Calculated properties

hydroxylated rutile SnO2(110) with 4.7 on-top OH and 4.7 bridging OH per square nanometre, reaction O-In(acac)2* + H2O → O-In(OH)(acac)* + Hacac (co-reactant's ligand exchange; following O-H* + In(acac)3 → O-In(acac)2* + Hacac; the grafted In is bonded to one O and one OH of the surface), periodic surface cell, 1.29 nm²
functional: RPBE//r²SCAN+rVV10
remark: r2SCAN+rVV10 missed its lab check on barriers; a higher saddle may lie on the way; other bonds change too; sensitive to the slab's thickness
reverse barrier (from the adsorbed products): 0.55 eV
overall barrier (largest rise from any state to a later one, desorption included): 0.74 eV

alpha-quartz SiO2, complex formed by a Sn-for-Si substitution and a Zr-for-Si substitution (Sn_Si–Zr_Si), charge +1, spin 1/2, about C1 symmetry, nucleus: O with 1 Si at 1.62 Å and 1 Zr at 1.93 Å, 2.57 Å from the atom with the most spin
functional: r²SCAN on HSE06 geometries
quadrupole coupling eQVzz/h of ¹⁷O: -2.43 MHz
net spin on the atom (in its Voronoi cell): 0.054 electrons